## Mo(CH2CHCHCH2)3* dissociation to Mo(CH2CHCHCH2)2(CH2CHCHCH)* + H* on NH/Mo(110) with 9.1 NH species/nm², slab cell with a surface area of 1.75 nm²
harmonic transition-state theory on rev-vdW-DF2 results
remark: this method missed its lab check on clean surfaces' barriers; the layer has a lower arrangement that the search missed; the barrier may be too low, as DFT didn't follow the whole path; any barrier to entering the layer is left out; may be too fast, as any rise to the separated fragments isn't counted
log10 of the reactive sticking probability at 300 °C, assuming no blocking by the layer: 0.0